With r2SCAN+rVV10, we obtain for Pm-3m NdHg(110) on P4/nmm LaOF(001) (remark: this method failed a lab check: work of separation) a work of separation of 1.27 J/m².

With r2SCAN+rVV10, we obtain for the Nb3Se4(11-20)/Cu(110) interface, lattice match 3 a work of separation of 1.34 J/m², a shortest distance across of 2.23 Å and a contact potential of 0.144 eV.

Calculations on the Te2O5(001)/BaO2(110) interface with r2SCAN+rVV10 yield a work of separation of 0.395 J/m², a shortest distance across of 2.78 Å and an interface dipole of 1.54 eV.

Calculations on Pd(111) on tetragonal zirconia-type ZrO2(101) with r2SCAN+rVV10 (remark: this method failed a lab check: a work of adhesion's change between two substrates) yield a work of separation of 1.33 J/m², a work of adhesion (at most twice the metal's surface energy) of 1.33 J/m² and a contact angle of 107 degrees.